First-principles data

Zr2PbC MAX phase (r2SCAN structure) was studied in LAK + Boltzmann transport with a constant mean free path (remark: the same calculation in r2SCAN missed its lab check; so anisotropic that a polycrystal's value can lie far from the mean), where its ordinary RH at 295 K (H ∥ a, low-field limit, negative if electron-like) equals -2.96 ×10⁻¹⁰ m³/C, its initial slope dρ_H/dB of the ordinary Hall resistivity at 295 K for B ∥ c (negative if electron-like) equals -1.97 ×10⁻¹⁰ m³/C and its ordinary ⟨RH⟩ (295 K, B → 0, orientation average) equals -2.63 ×10⁻¹⁰ m³/C.

Within optB88-vdW//rev-vdW-DF2, the reaction AlF* → Al* + F* on the Al/Co-terminated CoAl(110) surface (remark: the same calculation in rev-vdW-DF2 missed its lab check) is found to have an intrinsic activation energy of the surface step, from the adsorbed reactant of 1.42 eV and an ETS − E(gas-phase reactant) of -1.33 eV.

the gas-phase oxidative-addition pathway from Rh(CH2CHCH2)(CO)2 + HI to RhH(CH2CHCH2)I(CO)2 was studied in CCSD(T)//ωB97X-D3(BJ) (remark: the same calculation in ωB97M-V missed its lab check on activation energies; part of the path wasn't followed, so the barrier may be higher; its basis overbinds saddles with such heavy atoms, so the barrier is probably too low), where its singlet TS enthalpy relative to isolated reactants (T = 298 K) equals -14.3 kJ/mol.

Se on C's site in C [Fd-3m] (charge 0, atom: C with 3 C at 1.47 to 1.55 Å and 1 Se at 1.83 Å, 1.8 Å from the defect) was studied in r2SCAN ΔSCF (remark: such values missed their lab check), where its C 1s core-level shift relative to the perfect crystal equals -1.65 eV, its initial-state contribution to the C 1s core-level shift relative to the perfect crystal equals -0.60 eV and its final-state relaxation contribution to the C 1s BE shift from the perfect-lattice value equals -1.05 eV.

Within harmonic transition-state theory on RPBE//rev-vdW-DF2, the reaction BHOC(CH3)(CHC(CH3)(O))* → acac* + BH* on Rh(211) (acac: acetylacetonate) (remark: a bond is so stretched that an adsorbate may be little more than its pieces; further bonds break past the saddle) is found to have a log10 of the forward rate constant in s⁻¹ at 200 °C of 6.5, a log10 of the forward rate constant in s⁻¹ at 300 °C of 7.6 and a log10 of the forward rate constant in s⁻¹ at 400 °C of 8.4.

Within rev-vdW-DF2//r2SCAN+rVV10, the reaction Cu* + HCOOH(g) → Cu(HCOO)* + 0.5 H2(g) at the added Cu atom (originally bonded to 3 Cu) on Cu(111) carrying one adatom (1.37 nm² cell) (remark: not checked against measurements) is found to have a ΔE of ligand uptake of -0.89 eV.

Within r2SCAN, InP (F-43m) with Te on 6.25% of the P sites (1.2×10²¹ cm⁻³) (periodic array of neutral dopants, at the undoped r2SCAN+rVV10 lattice, no spin-orbit coupling) (remark: the same calculation in HSE06 missed its lab check; the sampled k-points may miss some valleys) is found to have an increase in the absorption threshold energy on adding the same number of electrons to the undoped host in jellium of 1.107 eV, an optical mass of the pristine host at the same free-electron density with compensating jellium of 0.300 m₀ and an unscreened plasma frequency of the undoped host with the same number of electrons in a jellium background of 2.37 eV.

Within r2SCAN+rVV10, the clean TiN(100) surface with an adsorbed Cu_6 cluster (lowest heaped or upright form) is found to have a shortest Cu-Cu bond length in the cluster of 2.34 Å, a nearest-neighbour distance to surface N of 1.92 Å, a net Bader charge of the cluster of -0.32 e, a cluster-projected net spin moment, Hirshfeld scheme of 0.0 μB and a cluster/support interaction energy with the isolated cluster kept at its adsorbed geometry (positive for attraction) of 6.43 eV.

The reaction OH* + MeSO3H → O3SMe* + H2O (surface group's replacement) on a-SiO2 surface, OH coverage 4.1 nm⁻² (1.45 nm² cell) was studied in transition-state theory on ωB97M-V//r2SCAN+rVV10 (remark: not checked against measurements; one patch of a glass that a learned potential made), where its log10 k (s⁻¹) for barrier crossing from the adsorbed state, 400 °C equals 4.4.

Migration of the silver interstitial in niobium subnitride [P-31m, No. 162] was studied in PBEsol on r2SCAN geometries (remark: not checked against measurements), where its barrier to migration parallel to the (001) plane equals 1.24 eV, its Em (3D) equals 3.02 eV and its highest saddle-point energy along the Ag diffusion path relative to bulk Ag equals 7.98 eV.

Within ωB97X-D3(BJ), gaseous Co(MeCp)(CO) (name: carbonyl(methylcyclopentadienyl)cobalt) is found to have a shortest central atom–ligand distance d(Co–C) of 1.800 Å, a longest Co–C distance from the central atom to a ligand of 2.217 Å and a C-Co-MeCp angle of 135 degrees.

the gas-phase reaction Pd(acac)2 + HF → PdF(acac) + Hacac (acac: acetylacetonato) was studied in transition-state theory on ωB97M-V//PBE0-D3(BJ) (remark: not checked against measurements; the saddle lies below the separated products; the barrier from the reactants' complex may be much higher), where its log10 k_eff (s⁻¹) per molecule at 100 Pa co-reactant pressure and 200 °C equals -5.9, its log10 k_eff (s⁻¹) per molecule at 100 Pa co-reactant pressure and 300 °C equals -3.0 and its log10 k_eff (s⁻¹) per molecule at 100 Pa co-reactant pressure and 400 °C equals -1.5.

Within B2GP-PLYP-D3(BJ)//ωB97X-D3(BJ), the gas-phase dissociative electron attachment e⁻ + GaMe3(OMe2) → GaMe3⁻ + Me2O (remark: not checked against measurements) is found to have a 0 K thermochemical limit for the reaction of 0.75 eV.

Antisite disorder in RuSi [Pm-3m] (long-range order parameter 0.91, where 1 is ordered and 0 random, atoms at rest, averaged over directions) was studied in LDA + Kubo-Greenwood on PBEsol geometries (remark: not checked against measurements), where its ρ_res equals 107 uOhm cm.

Within r2SCAN+rVV10, Mg/Ti co-substituted wurtzite AlN with cation-site fractions of 16.7% Mg and 16.7% Ti (stress-free, one quasi-random Al32Mg8Ti8N48 cell, single domain) (remark: not checked against measurements) is found to have a C11 of 332 GPa, a C12 of 140 GPa, a C13 of 121 GPa, a C33 of 259 GPa and a C44 of 102 GPa.

the gas-phase dissociation Al(NEt2)2 → Al(NEt2) + NEt2 was studied in B2GP-PLYP-D3(BJ)//ωB97X-D3(BJ) (remark: not checked against measurements), where its bond dissociation energy D_0 equals 1.99 eV.

Within ωB97M-V//r2SCAN+rVV10, WF6 on hydroxyl-covered monoclinic HfO2 (-111) with μ1-OH, bridging OH and H2O densities of 2.3, 2.3 and 2.3 nm⁻², respectively (coverage 0.76 per nm², intact) (remark: not checked against measurements; a bond of the surface opens) is found to have an adsorption energy, defined as E(adsorbate/surface) − E(surface) − E(free adsorbate) of -2.72 eV.

An O atom (bonded to 1 In, 1 Ga and 1 Zn; to 2 In, 1 Ga and 1 Zn without the defect; 2.95 Å from the defect) at an O vacancy (charge 0; the missing O was bonded to 2 In and 2 Zn; nearest metals In at 1.4 Å, Zn at 1.8 Å, In at 2.4 Å, Zn at 2.8 Å and In at 3.8 Å) in glassy InGaZnO4 was studied in r2SCAN (remark: not checked against measurements; a learned potential made the glass; with the core hole its sign may differ), where its initial-state contribution to the O 1s binding energy shift from the average over O atoms in the defect-free film equals -0.55 eV and its initial-state O 1s core-level binding energy shift relative to the same atom in the defect-free structure equals -0.56 eV.

Within HSE06, oxygen interstitial defect in amorphous In-Ga-Zn oxide of metal composition In:Ga:Zn = 3:1:2 (at a site where it rests at charge 0 as a peroxide ion, with O bonded to Zn at 2.02 Å, and O bonded to Zn at 1.93 Å, Ga at 1.98 Å, In at 2.39 Å, Fermi level at the conduction band minimum, against ½O2) (remark: a learned potential made the glass; not checked against measurements, and a related check on crystals missed; one site in one model) is found to have a charged-state formation energy (q = 0) of 1.40 eV and a charged-state formation energy (q = -2) of -0.23 eV.

dissociative ionization of gaseous TaCl2(NH2) to TaCl2⁺ + NH2 + 2e⁻ by electron impact was studied in ωB97M-V//ωB97X-D3(BJ) (remark: not checked against measurements; a ground state's spin is unsure; spin-contaminated), where its 0 K thermochemical limit for the reaction equals 12.28 eV.

the CH3 overlayer on ScSi(010) (mixed Sc/Si termination, c < a < b) (1.16 nm² cell) was studied in r2SCAN+rVV10//rev-vdW-DF2 (remark: not checked against measurements; the surface itself rearranges), where its coverage-averaged adsorption energy at 10.3/nm², per adsorbate, negative when stable equals -1.56 eV and its coverage-averaged adsorption energy at 11.2/nm², per adsorbate, negative when stable equals -1.42 eV.

Within scalar-relativistic LDA, an isolated pair of neutral He and V atoms (lowest electronic state found, relative to the separate atoms) (remark: not checked against measurements) is found to have a pair potential V(r) at r = 1.2 Å of 4.063 eV, a pair potential V(r) at r = 1.3 Å of 2.245 eV, a pair potential V(r) at r = 1.4 Å of 1.164 eV, a pair potential V(r) at r = 1.5 Å of 0.548 eV, a pair potential V(r) at r = 1.6 Å of 0.216 eV and a pair potential V(r) at r = 1.8 Å of -0.015 eV.

Within r2SCAN, diffusion of the As interstitial or interstitialcy along the Σ13 (510)[001] symmetric tilt grain boundary in diamond-cubic Si (charge 0) (remark: not checked against measurements) is found to have an energy change on moving the defect from bulk silicon to its segregation site (negative if trapped) of -2.24 eV.

Within transition-state theory on HSE06-D3(BJ)//r2SCAN+rVV10, the reaction GeH4 → GeH3* + H* on Si0.5Ge0.5(100)-(2×1) slab with one Cl adsorbed on each atom of the surface dimers (1.22 nm² cell, gas at 10 Pa) (remark: r2SCAN+rVV10 missed its lab check on sticking probabilities; one random arrangement of the alloy; the product can fall back, so it assumes a further step that takes 1 s; with estimated vibrations) is found to have a log10(net TOF / s⁻¹) at 150 °C, without competing reactions of -17.6, a log10(net TOF / s⁻¹) at 250 °C, without competing reactions of -14.3, a log10(net TOF / s⁻¹) at 350 °C, without competing reactions of -13.8 and a log10(net TOF / s⁻¹) at 450 °C, without competing reactions of -13.5.

Within harmonic transition-state theory on RPBE//rev-vdW-DF2, I atom transfer from adsorbed SiBr3I to the Si-terminated (112) surface of tetragonal MoSi2, leaving SiBr3* (remark: an adsorbate has partly split; the reactant is unbound in this method, so this means little) is found to have a log10 of the forward rate constant in s⁻¹ at 200 °C of 6.9, a log10 of the forward rate constant in s⁻¹ at 300 °C of 7.9 and a log10 of the forward rate constant in s⁻¹ at 400 °C of 8.6.

Within RPBE, substitutional manganese in platinum (remark: the same calculation in PBEsol missed its lab check) is found to have an elastic dipole P, with Pij = P δij (positive for expansion of the host) of -2.1 eV.

The {100}-microfaceted close-packed step (A step) on the (111) surface of cobalt disilicide (fluorite structure, unreconstructed, terrace ending in a whole Si-Co-Si layer, one layer high, from the vicinal (223) surface with terraces 15.2 Å wide, second lowest-energy edge termination in PBEsol at midway chemical potentials, whose least coordinated atom is Si with 5 neighbours, stoichiometric, mean over the Si atoms with 6 neighbours within 2.76 Å) was studied in PBEsol, where its displacement Δz from the ideal bulk site along the outward normal of the vicinal surface equals -0.16 Å and its average bond length change relative to bulk equals -2.2 %.

Within transition-state theory on optB88-vdW//r2SCAN+rVV10, the reaction Mo(MeCp)(CO)2(NO) → O* + C8H7MoNO2* (Mo(MeCp)(CO)2(NO) = dicarbonyl(methylcyclopentadienyl)(nitrosyl)molybdenum) at a full inhibitor layer of acetic acid (bound by AcOH → C2H3O2* + ½ H2; 7.4 per nm²) on bare W(110) (1.48 nm² cell, gas at 10 Pa) (remark: not checked against measurements; from a constrained structure, not a true saddle; the final products' energy is unknown; the inhibitors move aside, over an unknown barrier; with estimated vibrations) is found to have a log10(net TOF / s⁻¹) at 150 °C, without competing reactions of -46.5, a log10(net TOF / s⁻¹) at 250 °C, without competing reactions of -38.6 and a log10(net TOF / s⁻¹) at 350 °C, without competing reactions of -33.2.

A Ga atom (bonded to 4 O; 2.96 Å from the defect) at interstitial H (charge +1; as a hydroxyl; nearest metals Zn at 2.4 Å, Ga at 2.5 Å, In at 2.6 Å, In at 2.9 Å and Ga at 3.0 Å) in amorphous In-Ga-Zn oxide (In:Ga:Zn = 3:2:1) was studied in r2SCAN (remark: such values missed their lab check; a learned potential made the glass; the sign means little, as η is near 1), where its ⁷¹Ga quadrupole coupling constant (C_Q) equals -12.1 MHz and its quadrupolar asymmetry parameter ηQ equals 0.90.

Within r2SCAN+rVV10, the etch step (*N)ZrF3 + H2O(g) → *NH + ZrF3(OH)(g) (H2O breaking the last Zr-N back bond; once the site has reacted with 2 HF; Zr in place of the reacting Si atom; the site also has a dative bond to *NH2) on β-Si3N4(0001) with 6.0 × 10¹⁴ NH2/cm² and 6.0 × 10¹⁴ NH/cm² (1.50 nm² cell) is found to have a bond length d_N–H in the product for the bond formed in the reaction of 1.01 Å.

the gas-phase reaction MoO2Br2 + Si(NH2)4 → MoO(OSi(NH2)3)(NH2)Br2 (second reactant: a molecular model of an amino group; surface modeled: silicon nitride) was studied in ωB97M-V//ωB97X-D3(BJ) (ωB97X-V for some structures) (remark: not checked against measurements; another of the model's groups binds in the highest saddle, which may lie too low), where its singlet TS enthalpy relative to isolated reactants (T = 298 K) equals -12.3 kJ/mol.

A gallium–phosphorus divacancy in gallium monophosphide (charge +2, spin 1, about Cs symmetry, nucleus: Ga with 4 P at 2.35 to 2.37 Å, 4.43 Å from the atom with the most spin, mean of 2 alike) was studied in PBEsol on HSE06 geometries, where its net unpaired spin inside the atomic Voronoi polyhedron equals 0.008 electrons.